DFT results

Within RPBE//rev-vdW-DF2, the reaction Ru(C6H6)(tmm)* → Ru(CH2C(CH)CH2)(C6H6)* + H* on Ru(0001) precovered with 10.1 O per nm² (1.59 nm² cell, tmm: trimethylenemethane) is found to have a ΔEa,app (covered − clean), with gas-phase reference states of 1.23 eV.